DFT results

Compound	Space group	Case	Functional	Remark	Result
amorphous Al3O3N with one added Na atom	-	charge +1, Fermi level at mid-gap, mean over cells' lowest sites	DD-PBE0 on r2SCAN geometries	not checked against measurements; a learned potential made the glass; the glass settled further in some cells	solution energy (against a free Na atom) -2.22 eV
non-crystalline In–Ga–Zn oxide with [In]:[Ga]:[Zn] = 1:3:6	-	O atom (bonded to 1 In and 3 Zn at 1.93 to 2.14 Å), defect-free, quenched sample 3	r2SCAN with semicore states	such values missed their lab check; a learned potential made the glass	quadrupole coupling C_Q of ¹⁷O -2.09 MHz
GaSb (gallium antimonide)	#216	tellurium on an antimony site at an antiphase domain boundary lying on (110), charge +1, relative to its site in the bulk	r2SCAN (VASP)	not checked against measurements	site energy (1.2 Å from the fault's middle, beside 3 Ga and 1 Sb) 0.232 eV; site energy (3.2 Å from the fault's middle, beside 4 Ga) -0.024 eV; site energy (5.4 Å from the fault's middle, beside 4 Ga) 0.006 eV
ionization equilibrium [Cu(OH)3(H2O)]⁻ ⇌ H⁺ + [Cu(OH)4]²⁻ in water	-	-	ωB97M-V/C-PCM//B3LYP-D4 with no outer waters and a literature proton hydration energy	the same calculation in ωB97M-V/SMD missed its lab check	pKa at 25 °C 19.6